Rh5Ni3 (space group I-4m2), on the lattice of Co5Ni3 by HSEsol -> DOS within ~0.2 eV of E_F 1.002 states/eV per atom
D022 VPd3 by r²SCAN -> DOS within ~0.2 eV of E_F 0.812 states/eV per atom, mean magnitude of the group velocity on the Fermi surface 3.342 10⁵ m/s, spin polarization near E_F 42.40 %, maximum spin magnetic moment on a single atom 1.472 Bohr magnetons
Ti3Ga (space group I4/mmm, no. 139) by r²SCAN -> DOS within ~0.2 eV of E_F 0.845 states/eV per atom, mean magnitude of the group velocity on the Fermi surface 2.736 10⁵ m/s
Ti3Cu7 (space group C2/m, no. 12), lattice fixed to that of Ti3Al7 by r²SCAN -> DOS within ~0.2 eV of E_F 0.798 states/eV per atom, spin polarization near E_F 21.57 %, maximum spin magnetic moment on a single atom 0.795 Bohr magnetons
PtSn4 (space group Ccce, no. 68), sheared by +0.75% between the [010] and [001] axes by PBEsol -> DOS within ~0.2 eV of E_F 0.315 states/eV per atom, elastic strain energy 0.092 meV atom⁻¹, shearing stress (τ) 0.140 GPa
Ca2SnS2Se2 (space group I4/mmm, no. 139) by OFR2 -> DOS within ~0.2 eV of E_F 0.322 states/eV per atom
Fe2Co3Cu3 (space group P-4m2, no. 115), under uniaxial strain of -1% in the [110] direction by PBEsol -> DOS within ~0.2 eV of E_F 0.701 states/eV per atom, spin polarization near E_F -50.97 %, maximum spin magnetic moment on a single atom 2.639 Bohr magnetons, elastic strain energy 0.823 meV atom⁻¹, uniaxial normal stress (compression negative) -2.299 GPa
CoRuAl (space group I4mm, no. 107) by AM05+SOC -> DOS within ~0.2 eV of E_F 0.860 states/eV per atom, maximum spin magnetic moment on a single atom 1.364 Bohr magnetons, maximum magnitude of the site-projected orbital moment 0.032 Bohr magnetons
Pb2HgZnSe4 (space group Pmmm, no. 47) by HSE06 -> DOS within ~0.2 eV of E_F 0.190 states/eV per atom
InAl4N2As3 (space group R3m, no. 160) by r²SCAN -> DOS within ~0.2 eV of E_F 0.056 states/eV per atom
CrPt5 (space group P4/mmm), -0.5% biaxial strain in the (001) plane by vdW-DF2 -> DOS within ~0.2 eV of E_F 1.472 states/eV per atom, spin polarization near E_F 9.78 %, maximum spin magnetic moment on a single atom 0.981 Bohr magnetons
Ta3Zn (space group Pm-3n, no. 223) by PBEsol (remark: doubtful) -> DOS within ~0.2 eV of E_F 1.282 states/eV per atom